Computed values

Formula; System; Method; Remark; log10 k_des (k_des in s⁻¹) for the gaseous product at 250 °C; log10 of the reaction probability per impingement at T = 250 °C
amorphous SiO2 surface bearing 4.1 OH groups per nm²; "reaction C4H11O2Si* + H2O → C4H12O3Si + H* at a full inhibitor layer of butyltrihydroxysilane (bound by Si(nBu)(OH)3 + H* → SiC4H11O2* + H2O; 2.8 per nm²), 1.45 nm² cell, gas at 10 Pa"; transition-state theory on r2SCAN+rVV10; "this method missed its lab check on layers' densities and losses; one patch of a glass that a learned potential made; the slab has a lower form"; 8.5; -13.5
bare amorphous HfO2; "reaction Ru(tmm)(CO)3 → Ru(tmm)(CO)2* + CO (Ru(tmm)(CO)3 = tricarbonyl(trimethylenemethane)ruthenium) at a full inhibitor layer of (dimethylamino)trimethylsilane (bound by SiMe3(NMe2) → SiC3H9* + C2H6N*; 0.8 per nm²), 1.19 nm² cell, gas at 10 Pa"; transition-state theory on r2SCAN+rVV10; "not checked against measurements; one patch of a glass that a learned potential made; with estimated vibrations"; 12.8; -11.4